First-principles data

A 2D form of Cd$_{2}$I$_{2}$BrCl was studied in LDA (remark: doubtful: the cell and its end members may not have kept one structure), where its energy of mixing from Cd2I3Cl and Cd2Br3Cl as such sheets equals 0.420 meV/atom.